* pseudomorphic Al0.25Ga0.75N on GaN(0001), Ga atom (bonded to 3 N at 1.93 to 1.94 Å; 2.0 Å from the defect's centre; 1.0 Å into the GaN from the interface at the Ga face (0001) of GaN) at an N vacancy (charge +1; 1.6 Å into the GaN from the interface at the Ga face (0001) of GaN) in a stack: HSE06 (remark: one small model of the interface; the alloy is an ordered stand-in) gallium partial atomic charge (IAO scheme, ground state) 0.69 e